{"formula": "TiCo2NiSi2", "sg": "Pmn21", "case": "neutral vacant Co site (Va_Co) (4-fold site), 24-atom supercell", "xc": "PBEsol", "density of states within about 0.4 eV of the Fermi level [states/eV per atom]": 0.733}